compound  space group  theory  largest coupling of a shear thickness vibration [%]  largest transverse coefficient e31,f of a clamped film [C/m²]  largest harvesting figure e31,f²/ε [GPa]
zinc-blende MgSe  -  r²SCAN  3.0  0.22  0.8
AcOF  F-43m, No. 216  r2SCAN+rVV10  8.4  0.88  6.6
half-Heusler ZrPdPb  -  r²SCAN  0.0  0.04  0.0
half-Heusler VRuSb  F-43m, No. 216  r²SCAN  24.0  3.58  26.6